DFT results

[SevenNet-0+D3(BJ) (machine-learned potential)] InGa3Se2S2 (space group Pm): K0 = 29 GPa
[PBE+D3(BJ)] monoclinic In₄TeSe₂S (space group Pm): K0 = 25 GPa
[MACE-MPA-0+D3(BJ) (machine-learned potential)] In4Te2SeS (space group Pm): K0 = 20 GPa
[MACE-MPA-0 (machine-learned potential)] orthorhombic MgZn₄S₃O₂ (space group Imm2): K0 = 78 GPa